According to RPBE//rev-vdW-DF2, the reaction H2* + Cl* → HCl* + H* on Si-terminated hexagonal MoSi2(10-11) (remark: the surface itself rearranges) has a ΔE‡ from the separately adsorbed reactants of 1.31 eV.
At the RPBE//rev-vdW-DF2 level, W(CH3)2* + H* → W(CH3)* + CH4* on W(110) shows a ΔE‡ from the separately adsorbed reactants of 1.76 eV.
According to r²SCAN+rVV10//rev-vdW-DF2, acac* + H2O* → Hacac* + OH* on Mo(110) (Hacac: acetylacetone (enol), acac: acetylacetonate) (remark: the same calculation in rev-vdW-DF2 missed its lab check) has a ΔE‡ from the separately adsorbed reactants of 0.16 eV.
According to optB88-vdW//rev-vdW-DF2, cyclo[C(CHCH)CHCHCHCH](ads) + O(ads) → cyclo[C(CHC)CHCHCHCH](ads) + OH(ads) on Ru(10-11) (remark: the same calculation in rev-vdW-DF2 missed its lab check) has a ΔE‡ from the separately adsorbed reactants of 1.41 eV.
According to RPBE//rev-vdW-DF2, CH3N(CH2)CH2O* + O* → CH3N(CH2)CHO* + OH* on Cu(111) has a ΔE‡ from the separately adsorbed reactants of 0.38 eV.
According to RPBE//rev-vdW-DF2, the reaction Me-amd* + HI* → HMe-amd* + I* on Rh(111) (HMe-amd: N,N'-dimethylacetamidine, Me-amd: N,N'-dimethylacetamidinate) has a ΔE‡ from the separately adsorbed reactants of 0.57 eV.
According to optB88-vdW//rev-vdW-DF2, the reaction CuI* + Al* → AlI* + Cu* on Al-terminated θ-CuAl2(001) (remark: the same calculation in rev-vdW-DF2 missed its lab check; the saddle is only one stage's, and another may be higher; a lower minimum lies just before the saddle; DFT didn't follow the whole path; the top lies below the separated reactants or products) has a ΔE‡ from the separately adsorbed reactants of 0.28 eV.
According to r²SCAN+rVV10//rev-vdW-DF2, the surface reaction Al(C2H5)3Cl* + TiCl3* → Al(C2H5)2Cl* + Ti(C2H5)Cl3* on the Al-terminated γ-TiAl(110) surface (remark: the same calculation in rev-vdW-DF2 missed its lab check; the energy of spin polarization is rev-vdW-DF2's; the barrier may be too low, as DFT didn't follow the whole path; the slab's lower magnetic state isn't used) has a ΔE‡ from the separately adsorbed reactants of 0.35 eV.
At the rev-vdW-DF2 level, the reaction TaCl5* + AlCl3* → AlCl4* + TaCl4* on Al-terminated Al3Ta(110) (remark: this method missed its lab check; close to its periodic image, so may depend on the cell's size; the barrier may be too low, as DFT didn't follow the whole path) shows a ΔE‡ from the separately adsorbed reactants of 0.64 eV.
At the r²SCAN+rVV10//rev-vdW-DF2 level, CH2CC* + O* → CHCC* + OH* on Co(0001) (remark: the same calculation in rev-vdW-DF2 missed its lab check) shows a ΔE‡ from the separately adsorbed reactants of 1.18 eV.
At the r²SCAN+rVV10//rev-vdW-DF2 level, the surface reaction AlBr(ads) + H(ads) → Al(ads) + HBr(ads) on Al-terminated Al3Ti(110) (remark: the same calculation in rev-vdW-DF2 missed its lab check; only an estimate, as no saddle converged) shows a ΔE‡ from the separately adsorbed reactants of 2.02 eV.
According to r²SCAN+rVV10//rev-vdW-DF2, the surface reaction between IrCl(CO)3* and AlH2* giving Ir(CO)3* and AlH2Cl* on iridium (111) (remark: the same calculation in rev-vdW-DF2 missed its lab check; a bond is so stretched that an adsorbate may be little more than its pieces) has a ΔE‡ from the separately adsorbed reactants of 0.40 eV.
At the r²SCAN+rVV10//rev-vdW-DF2 level, the surface step Sc(C2H5)Cl2* + H* → ScCl2* + C2H6* on the Al/Sc-terminated (111) face of Al3Sc (remark: the same calculation in rev-vdW-DF2 missed its lab check) shows a ΔE‡ from the separately adsorbed reactants of 1.45 eV.
According to r²SCAN+rVV10//rev-vdW-DF2, the reaction Ti(Cp)* + H* → Ti* + CpH* on Si-terminated C54-TiSi2(111) (remark: the same calculation in rev-vdW-DF2 missed its lab check; only an estimate, as no saddle converged) has a ΔE‡ from the separately adsorbed reactants of 2.65 eV.
At the r²SCAN+rVV10//rev-vdW-DF2 level, the reaction AlH3F* + RuF4* → RuHF4* + AlH2F* on Al-terminated RuAl(100) (remark: the same calculation in rev-vdW-DF2 missed its lab check; the barrier may be too low, as DFT didn't follow the whole path) shows a ΔE‡ from the separately adsorbed reactants of 1.94 eV.